When CaF2 (P4/mmm) is calculated with PW91, the energy difference ΔE with respect to the Pnma phase is 188.3 meV atom⁻¹.
We ran r2SCAN on B20 NiSi (remark: doubtful: it includes the strain energy of another functional's geometry) and found that its energy difference ΔE with respect to the Pnma phase is 99.73 meV atom⁻¹.
When PtSi (Pm-3m) is calculated with SevenNet-0 (machine-learned potential), the energy difference ΔE with respect to the Pnma phase is 388.5 meV atom⁻¹.
We ran PBE on ZrSi (P63/mmc) (remark: doubtful: it includes the strain energy of another functional's geometry) and found that its energy difference ΔE with respect to the Pnma phase is 685.8 meV atom⁻¹.
When PdGe (P63/mmc) (starting prototype: wurtzite) is calculated with PBEsol (remark: doubtful: it includes the strain energy of another functional's geometry), the energy difference ΔE with respect to the Pnma phase is 411.5 meV atom⁻¹.
We ran SCAN on TiSi (Cmmm) (Cmmm starting structure) (remark: doubtful: it includes the strain energy of another functional's geometry) and found that its energy difference ΔE with respect to the Pnma phase is 262.5 meV atom⁻¹.
When BaCO3 (P63/mmc) is calculated with AM05 (remark: doubtful: it includes the strain energy of another functional's geometry), the energy difference ΔE with respect to the Pnma phase is 105.0 meV atom⁻¹.